First-principles data

When W self-diffusion along the Σ7 (321)[-111] symmetric tilt grain boundary in bcc W is calculated with RPBE (remark: the same calculation in r2SCAN missed its lab check), the W vacancy migration energy along [-111] is 1.52 eV, the W vacancy migration energy along [1-45] is 1.63 eV, the W self-interstitial migration energy along [-111] is 0.66 eV and the W self-interstitial migration energy along [1-45] is 3.42 eV.